In the lab, Al0.5In0.5N (alloy, wurtzite, P63mc) shows an optical gap of 2.56 eV (film, sputtered on sapphire, degenerate n-type 10^20-10^21 cm-3, Burstein-Moss shifted). With GGA-PBE, we obtain for AlInN2 in R3m a computed widest gap near the Fermi level of 0.868 eV and a computed gap between filled and empty levels of 0.868 eV.
With GGA-PBEsol, we obtain for a (101) slab of tetragonal RuSn2 in I4/mcm, #140 (6.4 Å thick) a mean distance to the nearest neighbour of 2.672 Å, a distance between the film's outermost nuclei of 4.979 Å and a shortest distance between two atoms of 2.636 Å.